First-principles data

We ran PBEsol on Ce2NOCl [P21/m] and found that its theoretical Eg is 0.0 eV.